First-principles data

MgZnV2O6 [Cm] by r2SCAN+U => elastic constant C44 73.5 GPa, elastic constant C55 21.4 GPa, elastic constant C66 25.9 GPa, elastic constant C15 12.5 GPa, elastic constant C25 -2.0 GPa, elastic constant C35 16.6 GPa
Sr2Zn3GaSn4 [P-4m2] by DFT (r2SCAN) (remark: elastically unstable) => elastic constant C11 59.7 GPa, elastic constant C12 63.0 GPa, elastic constant C13 31.9 GPa, elastic constant C33 97.4 GPa, elastic constant C44 32.5 GPa, elastic constant C66 21.0 GPa
ZnMnCr4Te8 [F-43m] by r2SCAN+rVV10 => elastic constant C11 85.8 GPa, elastic constant C12 45.9 GPa, elastic constant C44 30.6 GPa
CaAg6Ge2 [P4/mmm] by DFT (r2SCAN) => elastic constant C11 117 GPa, elastic constant C12 47.7 GPa, elastic constant C13 77.3 GPa, elastic constant C33 108 GPa, elastic constant C44 34.6 GPa, elastic constant C66 21.6 GPa